With revPBE, we obtain for CoB4 (Pnnm) a calculated band gap of 0.00 eV.